Relaxed structures from a DFT study of Sn on Si's site at the C core of the Lomer edge dislocation in SiC (F-43m)

They can include metastable forms and reference structures, such as a clean host or a free molecule. Learned potentials proposed many of the starting structures, and made any amorphous part.

The defect in the dipole's cell (C280Si279Sn), relaxed in r2SCAN:
560
Lattice="15.3561 -15.482 -1.5404 15.3562 15.482 1.5401 0 0 12.3218" pbc="T T T"
Si 15.314 -13.819 0
C 16.969 -12.725 0
C 13.917 -12.649 0.001
Si 15.751 -9.392 0.002
Si 18.828 -9.444 0
Si 12.738 -9.315 0.001
Si 9.729 -9.201 0.003
C 20.431 -8.357 0
C 14.278 -8.262 0.001
C 17.316 -8.302 0.001
C 8.186 -8.191 0.002
C 11.271 -8.203 0.001
Si 6.648 -5.16 0
Si 9.726 -5.161 0
Si 12.735 -5.071 0
Si 15.732 -4.988 0
Si 18.821 -4.948 0
Si 21.96 -4.895 0.008
Si 25.12 -4.899 0.008
C 8.187 -4.177 0
C 5.177 -4.059 0
C 11.197 -4.059 0
C 14.164 -3.906 0
C 17.215 -3.86 0
C 20.34 -3.793 0
C 26.76 -3.826 0.021
C 23.529 -3.724 0.017
Si 7.038 -1.041 0
Si 9.337 -1.041 0
Si 4.178 -0.678 0
Si 12.197 -0.678 0
Si 1.125 -0.583 0
Si 15.25 -0.583 0
Si 18.355 -0.515 0
Si 28.731 -0.515 0
Si 21.551 -0.363 -0.001
Si 25.522 -0.385 0.04
C 15.066 -14.905 1.54
Si 14.074 -11.562 1.54
Si 17.123 -11.632 1.54
C 18.759 -10.563 1.54
C 15.666 -10.487 1.54
C 12.678 -10.371 1.54
Si 8.187 -7.178 1.54
Si 11.273 -7.182 1.54
Si 14.288 -7.193 1.54
Si 17.327 -7.191 1.54
Si 20.432 -7.211 1.542
Si 23.541 -7.218 1.542
C 6.639 -6.174 1.541
C 9.735 -6.174 1.541
C 12.779 -6.116 1.541
C 15.789 -6.081 1.54
C 18.868 -6.075 1.54
C 21.983 -6.049 1.544
Si 8.187 -3.175 1.54
Si 5.25 -3.017 1.54
Si 11.124 -3.017 1.541
Si 14.041 -2.821 1.54
Si 17.097 -2.758 1.54
Si 20.256 -2.668 1.54
Si 26.833 -2.677 1.547
Si 23.539 -2.55 1.546
C 6.771 -2.05 1.54
C 9.603 -2.05 1.541
C 3.929 -1.759 1.54
C 12.445 -1.759 1.54
C 15.464 -1.67 1.54
C 18.56 -1.611 1.54
C 28.527 -1.614 1.54
C 21.771 -1.481 1.541
Si 6.236 1.434 1.54
Si 10.14 1.433 1.54
Si 3.048 1.597 1.54
Si 13.327 1.596 1.54
Si 16.418 1.661 1.54
Si 19.438 1.76 1.54
Si 27.649 1.76 1.54
Si 22.253 2.089 1.541
Si 24.832 2.088 1.541
C 8.187 2.406 1.54
C 4.78 2.653 1.54
C 11.595 2.652 1.54
C 14.762 2.755 1.54
C 17.815 2.83 1.54
C 20.699 3.051 1.541
C 26.386 3.051 1.54
C 23.543 3.325 1.542
Si 6.621 5.941 1.54
Si 9.753 5.94 1.54
Si 12.904 6.035 1.54
Si 15.984 6.083 1.54
Si 18.99 6.167 1.542
Si 21.998 6.284 1.545
C 8.187 7.104 1.541
C 11.299 7.122 1.541
C 14.418 7.173 1.54
C 17.452 7.219 1.541
C 20.456 7.281 1.543
Si 18.995 10.412 1.54
Si 12.918 10.515 1.55
Si 16 10.492 1.541
C 14.516 11.618 1.541
C 17.566 11.576 1.541
C 25.315 -1.489 1.566
Si 15.314 -13.819 3.081
C 16.969 -12.725 3.081
C 13.917 -12.649 3.08
Si 15.751 -9.392 3.078
Si 18.827 -9.445 3.08
Si 12.738 -9.315 3.079
Si 9.729 -9.201 3.078
C 20.429 -8.36 3.08
C 14.278 -8.262 3.08
C 17.316 -8.302 3.079
C 8.187 -8.191 3.079
C 11.271 -8.203 3.079
Si 6.648 -5.16 3.081
Si 9.726 -5.16 3.081
Si 12.735 -5.071 3.081
Si 15.732 -4.988 3.081
Si 18.821 -4.949 3.081
Si 21.962 -4.89 3.081
Si 25.121 -4.892 3.081
C 8.187 -4.177 3.081
C 5.177 -4.058 3.081
C 11.197 -4.058 3.081
C 14.164 -3.906 3.081
C 17.216 -3.86 3.081
C 20.34 -3.793 3.081
C 26.75 -3.804 3.08
C 23.54 -3.707 3.08
Si 7.037 -1.041 3.08
Si 9.337 -1.041 3.081
Si 4.177 -0.678 3.081
Si 12.197 -0.678 3.081
Si 1.124 -0.583 3.081
Si 15.25 -0.583 3.081
Si 18.356 -0.515 3.081
Si 28.731 -0.516 3.08
Si 21.55 -0.365 3.081
Si 25.536 -0.368 3.08
C 5.897 0.376 3.08
C 10.477 0.375 3.081
C 2.798 0.514 3.081
C 13.576 0.514 3.08
C 16.664 0.576 3.081
C 19.761 0.674 3.081
C 27.327 0.674 3.08
C 22.724 1.07 3.08
C 24.363 1.07 3.08
Si 8.187 3.573 3.08
Si 4.907 3.759 3.08
Si 11.468 3.757 3.08
Si 14.609 3.847 3.08
Si 17.658 3.917 3.08
Si 20.608 4.103 3.08
Si 26.478 4.103 3.08
Si 23.543 4.291 3.08
C 6.595 4.779 3.08
C 9.778 4.777 3.08
C 12.972 4.916 3.08
C 16.067 4.99 3.08
C 19.052 5.11 3.081
C 22.012 5.274 3.08
C 25.074 5.273 3.08
Si 11.298 8.267 3.083
Si 14.41 8.28 3.083
Si 17.442 8.287 3.081
Si 20.455 8.301 3.081
C 9.742 9.431 3.085
C 12.869 9.391 3.086
C 15.942 9.399 3.081
C 18.95 9.367 3.081
Si 14.634 12.721 3.081
Si 17.689 12.661 3.081
C 16.265 13.812 3.08
C 15.069 -14.903 4.622
Si 14.084 -11.551 4.614
Si 17.127 -11.629 4.619
C 18.762 -10.562 4.62
C 15.672 -10.482 4.617
C 12.679 -10.37 4.619
Si 8.187 -7.181 4.621
Si 11.273 -7.185 4.621
Si 14.288 -7.194 4.621
Si 17.326 -7.192 4.62
Si 20.432 -7.211 4.619
Si 23.541 -7.219 4.619
C 6.64 -6.176 4.621
C 9.734 -6.176 4.621
C 12.778 -6.117 4.621
C 15.788 -6.081 4.621
C 18.868 -6.076 4.62
C 21.983 -6.049 4.617
Si 8.187 -3.175 4.621
Si 5.25 -3.017 4.621
Si 11.124 -3.017 4.621
Si 14.041 -2.821 4.621
Si 17.097 -2.758 4.621
Si 20.256 -2.668 4.621
Si 26.833 -2.677 4.614
Si 23.539 -2.55 4.615
C 6.771 -2.05 4.621
C 9.603 -2.05 4.621
C 3.929 -1.759 4.621
C 12.445 -1.759 4.621
C 15.464 -1.67 4.621
C 18.56 -1.611 4.621
C 28.527 -1.614 4.621
C 21.771 -1.482 4.62
C 25.315 -1.489 4.595
Si 6.236 1.434 4.621
Si 10.14 1.433 4.621
Si 3.048 1.597 4.621
Si 13.327 1.596 4.621
Si 16.418 1.661 4.621
Si 19.438 1.76 4.621
Si 27.648 1.76 4.621
Si 22.253 2.089 4.62
Si 24.832 2.088 4.62
C 8.186 2.406 4.621
C 4.78 2.653 4.621
C 11.595 2.652 4.621
C 14.763 2.755 4.621
C 17.815 2.83 4.621
C 20.699 3.052 4.62
C 26.386 3.051 4.62
C 23.543 3.326 4.619
Si 6.62 5.939 4.621
Si 9.753 5.938 4.621
Si 12.905 6.032 4.621
Si 15.985 6.081 4.62
Si 18.991 6.166 4.619
Si 21.998 6.284 4.616
C 8.186 7.101 4.621
C 11.3 7.119 4.621
C 14.42 7.168 4.621
C 17.452 7.219 4.62
C 20.456 7.281 4.618
Si 18.994 10.412 4.621
Si 12.914 10.523 4.621
Si 15.999 10.492 4.621
C 14.515 11.619 4.621
C 17.565 11.577 4.621
C 26.76 -3.826 6.14
C 23.529 -3.724 6.144
Si 25.522 -0.385 6.122
Si 23.535 4.306 6.149
Si 15.328 -13.812 6.159
C 16.978 -12.721 6.16
C 13.94 -12.629 6.15
Si 15.751 -9.393 6.16
Si 18.829 -9.443 6.161
Si 12.739 -9.317 6.16
Si 9.728 -9.205 6.16
C 20.432 -8.357 6.161
C 14.278 -8.263 6.161
C 17.316 -8.303 6.161
C 8.186 -8.194 6.161
C 11.27 -8.206 6.161
Si 6.649 -5.162 6.161
Si 9.726 -5.162 6.161
Si 12.735 -5.071 6.161
Si 15.732 -4.988 6.161
Si 18.821 -4.949 6.161
Si 21.96 -4.895 6.153
Si 25.12 -4.899 6.153
C 8.187 -4.178 6.161
C 5.178 -4.059 6.161
C 11.197 -4.059 6.161
C 14.164 -3.906 6.161
C 17.215 -3.86 6.161
C 20.339 -3.793 6.161
Si 7.038 -1.041 6.161
Si 9.337 -1.041 6.161
Si 4.178 -0.678 6.161
Si 12.197 -0.678 6.161
Si 1.125 -0.582 6.162
Si 15.25 -0.583 6.161
Si 18.355 -0.515 6.161
Si 28.731 -0.515 6.161
Si 21.55 -0.363 6.162
C 5.899 0.376 6.161
C 10.477 0.375 6.161
C 2.8 0.515 6.162
C 13.576 0.514 6.161
C 16.664 0.576 6.161
C 19.76 0.675 6.161
C 27.328 0.676 6.164
C 22.721 1.074 6.163
C 24.361 1.068 6.164
Si 8.187 3.573 6.161
Si 4.909 3.759 6.161
Si 11.467 3.757 6.161
Si 14.608 3.847 6.161
Si 17.656 3.918 6.161
Si 20.602 4.11 6.156
Si 26.478 4.107 6.157
C 6.596 4.779 6.161
C 9.778 4.778 6.161
C 12.971 4.917 6.162
C 16.066 4.99 6.161
C 19.047 5.114 6.158
C 22.004 5.282 6.153
C 25.074 5.277 6.157
Si 11.298 8.267 6.159
Si 14.41 8.28 6.159
Si 17.443 8.286 6.16
Si 20.456 8.298 6.16
C 9.742 9.431 6.157
C 12.87 9.391 6.156
C 15.943 9.398 6.16
C 18.952 9.365 6.161
Si 14.634 12.721 6.161
Si 17.689 12.661 6.161
C 16.265 13.812 6.161
C 25.281 -1.615 7.541
C 15.106 -14.899 7.701
Si 14.084 -11.552 7.701
Si 17.129 -11.629 7.701
C 18.763 -10.561 7.701
C 15.672 -10.483 7.701
C 12.68 -10.371 7.701
Si 8.186 -7.183 7.701
Si 11.272 -7.186 7.701
Si 14.288 -7.195 7.701
Si 17.327 -7.192 7.701
Si 20.434 -7.208 7.701
Si 23.542 -7.215 7.701
C 6.64 -6.176 7.701
C 9.734 -6.176 7.701
C 12.778 -6.118 7.701
C 15.789 -6.082 7.701
C 18.868 -6.075 7.701
C 21.986 -6.043 7.7
Si 8.188 -3.175 7.701
Si 5.251 -3.017 7.701
Si 11.125 -3.017 7.701
Si 14.041 -2.822 7.701
Si 17.097 -2.758 7.701
Si 20.258 -2.666 7.702
Si 26.831 -2.711 7.668
Si 23.536 -2.575 7.673
C 9.604 -2.05 7.701
C 6.772 -2.05 7.701
C 3.931 -1.759 7.701
C 12.445 -1.759 7.701
C 15.464 -1.671 7.701
C 18.56 -1.611 7.701
C 28.525 -1.611 7.702
C 21.776 -1.48 7.7
Si 6.239 1.434 7.701
Si 10.14 1.433 7.702
Si 3.055 1.599 7.701
Si 13.326 1.596 7.702
Si 16.415 1.662 7.701
Si 19.433 1.763 7.701
Si 27.686 1.797 7.684
Si 22.236 2.111 7.69
Si 24.814 2.122 7.689
C 8.187 2.406 7.701
C 4.784 2.654 7.701
C 11.594 2.652 7.702
C 14.761 2.755 7.702
C 17.81 2.831 7.701
C 20.685 3.064 7.695
C 26.388 3.055 7.699
C 23.525 3.352 7.684
Si 6.622 5.941 7.701
Si 9.753 5.94 7.701
Si 12.904 6.035 7.701
Si 15.983 6.083 7.701
Si 18.99 6.166 7.7
Si 21.998 6.279 7.699
C 8.187 7.104 7.701
C 11.299 7.122 7.701
C 14.417 7.173 7.701
C 17.452 7.219 7.701
C 20.457 7.278 7.7
Si 18.996 10.41 7.701
Si 12.918 10.515 7.692
Si 16 10.491 7.701
C 14.516 11.618 7.7
C 17.567 11.575 7.701
Si 15.327 -13.813 9.244
C 16.978 -12.721 9.242
Si 15.752 -9.393 9.243
Si 18.829 -9.443 9.242
Si 12.739 -9.316 9.242
Si 9.728 -9.205 9.242
C 20.432 -8.356 9.242
C 14.278 -8.263 9.242
C 17.317 -8.302 9.242
C 8.186 -8.194 9.242
C 11.27 -8.206 9.242
Si 6.649 -5.162 9.241
Si 9.726 -5.162 9.241
Si 12.735 -5.072 9.241
Si 15.732 -4.988 9.241
Si 18.822 -4.948 9.241
Si 21.965 -4.886 9.241
Si 25.118 -4.891 9.242
C 8.187 -4.178 9.241
C 5.178 -4.059 9.241
C 11.197 -4.059 9.241
C 14.164 -3.906 9.241
C 17.216 -3.86 9.241
C 20.341 -3.792 9.241
C 26.743 -3.799 9.242
C 23.543 -3.703 9.242
Si 7.041 -1.041 9.241
Si 9.338 -1.042 9.242
Si 4.186 -0.678 9.242
Si 12.197 -0.678 9.242
Si 1.149 -0.582 9.242
Si 15.249 -0.583 9.241
Si 18.354 -0.514 9.241
Si 28.793 -0.506 9.242
Si 21.55 -0.354 9.241
Sn 25.606 -0.385 9.242
C 5.903 0.376 9.242
C 10.477 0.375 9.242
C 2.813 0.516 9.242
C 13.575 0.514 9.242
C 16.662 0.576 9.242
C 19.756 0.677 9.242
C 27.504 0.776 9.242
C 22.681 1.119 9.241
C 24.279 1.203 9.241
Si 8.188 3.574 9.242
Si 4.91 3.76 9.242
Si 11.467 3.758 9.242
Si 14.607 3.848 9.242
Si 17.654 3.919 9.242
Si 20.601 4.108 9.241
Si 26.48 4.105 9.241
Si 23.536 4.297 9.241
C 6.597 4.78 9.242
C 9.778 4.779 9.242
C 12.97 4.918 9.242
C 16.064 4.992 9.242
C 19.047 5.113 9.242
C 22.006 5.277 9.241
C 25.073 5.272 9.241
Si 11.296 8.271 9.241
Si 14.407 8.285 9.242
Si 17.442 8.286 9.242
Si 20.456 8.297 9.241
C 9.742 9.437 9.24
C 12.865 9.4 9.241
C 15.942 9.399 9.242
C 18.952 9.365 9.241
Si 14.633 12.721 9.241
Si 17.691 12.659 9.241
C 16.268 13.812 9.242
C 13.939 -12.629 9.252
C 15.068 -14.904 10.781
Si 14.085 -11.551 10.789
Si 17.127 -11.629 10.783
C 18.762 -10.561 10.782
C 15.672 -10.482 10.786
C 12.679 -10.37 10.784
Si 8.187 -7.181 10.782
Si 11.273 -7.185 10.782
Si 14.288 -7.194 10.782
Si 17.327 -7.191 10.782
Si 20.434 -7.208 10.782
Si 23.542 -7.215 10.782
C 6.64 -6.175 10.782
C 9.734 -6.176 10.782
C 12.778 -6.117 10.782
C 15.789 -6.081 10.782
C 18.868 -6.075 10.782
C 21.986 -6.043 10.783
Si 8.188 -3.175 10.782
Si 5.251 -3.017 10.782
Si 11.125 -3.017 10.782
Si 14.041 -2.822 10.782
Si 17.097 -2.758 10.782
Si 20.258 -2.666 10.781
Si 26.831 -2.712 10.816
Si 23.536 -2.575 10.81
C 9.604 -2.05 10.782
C 6.772 -2.05 10.781
C 3.931 -1.759 10.782
C 12.445 -1.759 10.782
C 15.464 -1.67 10.782
C 18.56 -1.611 10.781
C 28.524 -1.611 10.781
C 21.776 -1.48 10.783
Si 6.239 1.434 10.782
Si 10.14 1.433 10.782
Si 3.055 1.598 10.782
Si 13.326 1.596 10.782
Si 16.415 1.662 10.782
Si 19.433 1.762 10.782
Si 27.686 1.797 10.8
Si 22.237 2.111 10.792
Si 24.814 2.123 10.795
C 8.187 2.406 10.782
C 4.784 2.654 10.782
C 11.594 2.652 10.782
C 14.761 2.756 10.782
C 17.81 2.831 10.782
C 20.685 3.063 10.788
C 26.388 3.055 10.784
C 23.525 3.352 10.799
Si 6.622 5.942 10.782
Si 9.753 5.941 10.782
Si 12.903 6.035 10.782
Si 15.983 6.083 10.782
Si 18.99 6.166 10.783
Si 21.998 6.279 10.784
C 8.187 7.105 10.782
C 11.299 7.123 10.782
C 14.417 7.174 10.782
C 17.451 7.219 10.782
C 20.457 7.278 10.782
Si 18.995 10.411 10.782
Si 12.911 10.527 10.782
Si 15.999 10.492 10.782
C 14.514 11.62 10.782
C 17.566 11.575 10.782
C 25.282 -1.615 10.942
C 5.898 0.376 12.322
C 10.477 0.375 12.322
C 2.8 0.515 12.322
C 13.576 0.513 12.322
C 16.664 0.576 12.322
C 19.76 0.675 12.322
C 27.328 0.675 12.319
C 22.721 1.074 12.32
C 24.361 1.067 12.319
Si 8.187 3.574 12.322
Si 4.909 3.76 12.322
Si 11.467 3.758 12.322
Si 14.607 3.848 12.322
Si 17.655 3.919 12.322
Si 20.602 4.11 12.327
Si 26.478 4.107 12.325
Si 23.535 4.306 12.334
C 6.597 4.78 12.322
C 9.778 4.779 12.322
C 12.971 4.918 12.322
C 16.065 4.991 12.322
C 19.047 5.114 12.325
C 22.004 5.282 12.33
C 25.074 5.277 12.326
Si 11.297 8.271 12.322
Si 14.407 8.285 12.322
Si 17.442 8.287 12.322
Si 20.456 8.298 12.323
C 9.742 9.437 12.324
C 12.865 9.4 12.323
C 15.942 9.399 12.322
C 18.951 9.365 12.322
Si 14.633 12.721 12.323
Si 17.691 12.66 12.322
C 16.268 13.812 12.321
